Cs2NdScTe4 [Pmma] by r2SCAN => ρ_calc 5.11 g/cm3, decomposition energy ΔE_d (compound minus competing phases) 18 meV/atom